Simulation summary

Calculations on 1,2,4-triazole adsorbed on amorphous SiO2 with 4.1 OH per nm² (1.45 nm² cell) with transition-state theory on optB88-vdW//r2SCAN+rVV10 (remark: not checked against measurements; one patch of a glass that a learned potential made; the slab has a lower form) yield a Arrhenius activation energy of molecular desorption (250 °C) of 1.24 eV, a log10 of the rate constant of molecular desorption in s⁻¹ (150 °C) of 2.6, a log10 of the rate constant of molecular desorption in s⁻¹ (250 °C) of 5.4, a log10 of the rate constant of molecular desorption in s⁻¹ (350 °C) of 7.3 and a log10 of the rate constant of molecular desorption in s⁻¹ (450 °C) of 8.7.